First-principles data

β-trigermanium tetranitride (space group P63/m), (0001) surface plane, 4.6 Å film / DFT-PBE / ionization energy: 6.07 eV